Simulation summary

Ga4PAsSb2 [P3m1]; PET-MAD-S 1.6 (machine-learned potential) (remark: without LO-TO splitting); top zone-centre optical mode 352 1/cm
ZrTiPd2Sn2 [P-4m2], under an applied pressure of 2 GPa; r²SCAN (remark: without LO-TO splitting); top zone-centre optical mode 231 1/cm
LuTaO4 [P-4m2]; PBEsol (remark: without LO-TO splitting); top zone-centre optical mode 672 1/cm
ordered Ge0.5Sn0.5O2 [Cmmm]; SevenNet-l3i5 (machine-learned potential) (remark: without LO-TO splitting); top zone-centre optical mode 751 1/cm